DFT results

## tetragonal Zr8Bi(001) surface [#139], 6.3 Å thick film
DFT-HSE06 results
WF: 3.50 eV

## Zr2Sn [I4/mcm], neutral Zr vacancy, 24-atom cell
DFT-r2SCAN results
avg. 1NN radial relaxation around the defect (+ outward, − inward): -0.481 Å
maximum change in position of a host atom: 1.405 Å

## tetragonal ordered Zr2.5Ti0.5Zn2 [#123], neutral point defect V_Ti, supercell size: 40 atoms, reference: pure elements
DFT-r2SCAN results
defect formation energy: 2.03 eV

## monoclinic ordered InTe0.25Se0.375S0.375 [#6], neutral point defect In_Te (site 2 of 2), supercell size: 32 atoms, reference: pure elements
rVV10 results
defect formation energy: 1.60 eV

## tetragonal ordered Zr0.5Ti0.5N(001) surface [#141], 4.4 Å thick film
SCAN+rVV10 results
near-Fermi-level density of states (DOS, window half-width ≈ 0.2 eV): 0.543 states/eV per atom

## Mg5Pd4Ni [P4/mmm], (110) surface, 8.5 Å film
DFT (LDA) results
WF: 3.84 eV

## Mg2LaSnGe, slab model of the (100) surface, approx. thickness 9 Å, In instead of the outermost Mg
DFT-HSE06 results
WF: 3.76 eV

## orthorhombic Mg3V2O8 [#64], point defect Ti_V, sublattice concentration 1/4
DFT-r2SCAN results
total magnetization of the cell: 1 Bohr magnetons
maximum local spin moment: 0.314 Bohr magnetons